scandium mononitride (ScN) (Fm-3m), [111] tensile deformation with full transverse and shear relaxation by r²SCAN (remark: past the first instability in r2SCAN) → shortest Sc-N distance (among the unstrained crystal's neighbours, at the highest stress) 2.56 Å, longest Sc-N distance (among the unstrained crystal's neighbours, at the highest stress) 2.56 Å